First-principles data

rutile TiO2 in P42/mnm, Pt on Ti's site, charge +2, spin 1, about C1 symmetry, nucleus: O with 1 Pt at 1.96 Å and 2 Ti at 1.97 to 1.99 Å, 2.52 Å from the atom with the most spin, mean of 2 alike by r2SCAN on HSE06 geometries => eQV_zz/h at the ¹⁷O nucleus -5.46 MHz, site spin magnetisation (Voronoi-cell integration) 0.099 electrons
zinc-blende GaAs in F-43m, Ga<sub>As</sub>–O<sub>As</sub>, in its lowest form at each charge by HSE06 hybrid DFT (remark: the spin is unsure) => CTL (+1/0) referenced to the valence band edge, cell volume changed hydrostatically by -1.5% 0.296 eV, CTL (+1/0) referenced to the valence band edge, cell volume changed hydrostatically by +1.5% 0.340 eV, charge transition level ε(+1/0) relative to the VBM at -2% biaxial strain in the (001) plane, most favorable defect orientation 0.245 eV, defect level E(+1/0) − E<sub>v</sub> in the most stable orientation, uniaxially stressed along [110] to +1% strain 0.304 eV